We ran CCSD(T)//ωB97X-D3(BJ) on the gas-phase dissociative electron attachment e⁻ + ZnMe(SMe) → Zn(SMe)⁻ + CH3 (remark: not checked against measurements) and found that its thermodynamic threshold (T = 0 K) is 1.48 eV.
We ran PBE0-D3(BJ)//ωB97X-D3(BJ) on the WSCl2⁺ + Cl + 2e⁻ channel in electron ionization of gaseous WSCl3 (remark: not checked against measurements) and found that its thermodynamic threshold (T = 0 K) is 12.12 eV.
We ran PBE0-D3(BJ)//ωB97X-D3(BJ) on Br⁻ production by DEA to gas-phase SbBr2(NH2) with SbBr(NH2) as the neutral fragment (remark: not checked against measurements) and found that its thermodynamic threshold (T = 0 K) is -0.36 eV.
We ran r2SCAN-D4//ωB97X-D3(BJ) on the gas-phase dissociative ionization e⁻ + MoCl4(PMe3) → MoCl4 + PMe3⁺ + 2 e⁻ (remark: not checked against measurements) and found that its thermodynamic threshold (T = 0 K) is 8.90 eV.
We ran PBE0-D3(BJ)//ωB97X-D3(BJ) on the gas-phase ion-pair formation e⁻ + AlMeCl2 → AlCl2⁻ + CH3⁺ + e⁻ (remark: not checked against measurements) and found that its thermodynamic threshold (T = 0 K) is 11.20 eV.
We ran B2GP-PLYP-D3(BJ)//ωB97X-D3(BJ) on the gas-phase electron-impact dissociative ionization AsCl2 + e⁻ → Cl⁺ + AsCl + 2e⁻ (remark: not checked against measurements) and found that its thermodynamic threshold (T = 0 K) is 15.99 eV.
We ran CCSD(T)//ωB97X-D3(BJ) on the gas-phase dissociative electron attachment e⁻ + NEt → CH3CHN⁻ + H (parent molecule: ethylnitrene) (remark: not checked against measurements) and found that its thermodynamic threshold (T = 0 K) is 0.62 eV.
When the gas-phase dissociative ionization e⁻ + SnOF2 → SnF2⁺ + O + 2 e⁻ is calculated with B2GP-PLYP-D3(BJ)//ωB97X-D3(BJ) (remark: not checked against measurements), the thermodynamic threshold (T = 0 K) is 13.01 eV.
We ran B2GP-PLYP-D3(BJ)//ωB97X-D3(BJ) on fragmentation of a free Si(SiCl3) molecule into Si⁺ + SiCl3⁻ by inelastic electron scattering (remark: not checked against measurements) and found that its thermodynamic threshold (T = 0 K) is 7.84 eV.
When the gas-phase dissociative ionization e⁻ + SnHEt → SnEt + H⁺ + 2 e⁻ is calculated with CCSD(T)//ωB97X-D3(BJ) (remark: not checked against measurements), the thermodynamic threshold (T = 0 K) is 16.21 eV.
We ran r2SCAN-D4//ωB97X-D3(BJ) on the dipolar dissociation (DD) channel e⁻ + VCl3(SH) → Cl⁻ + [VCl2(SH)]⁺ + e⁻ (gas phase) (remark: not checked against measurements; the double hybrid and the other functionals disagree) and found that its thermodynamic threshold (T = 0 K) is 8.56 eV.
We ran B2GP-PLYP-D3(BJ)//ωB97X-D3(BJ) on Br⁻ production by DEA to gas-phase SiOBr2 with SiOBr as the neutral fragment (remark: not checked against measurements) and found that its thermodynamic threshold (T = 0 K) is 0.27 eV.
When the gas-phase dissociative ionization e⁻ + Ge(SMe)4 → Ge(SMe)3⁺ + SMe + 2 e⁻ is calculated with PBE0-D3(BJ)//ωB97X-D3(BJ) (remark: not checked against measurements), the thermodynamic threshold (T = 0 K) is 9.30 eV.
We ran CCSD(T)//ωB97X-D3(BJ) on the gas-phase dissociative electron attachment e⁻ + 1,3,5-C6H3F3 → C6H3F2⁻ (SMILES Fc1c[c]cc(F)c1) + F (parent molecule: 1,3,5-trifluorobenzene) (remark: not checked against measurements) and found that its thermodynamic threshold (T = 0 K) is 3.69 eV.
We ran PBE0-D3(BJ)//ωB97X-D3(BJ) on the gas-phase ion-pair formation e⁻ + AlMe(SMe) → AlMe⁺ + SMe⁻ + e⁻ (remark: not checked against measurements) and found that its thermodynamic threshold (T = 0 K) is 8.39 eV.
When the gas-phase dissociative electron attachment e⁻ + IrOI → IrI⁻ + O is calculated with PBE0-D3(BJ)//ωB97X-D3(BJ) (remark: not checked against measurements; a ground state's spin is unsure), the thermodynamic threshold (T = 0 K) is 2.84 eV.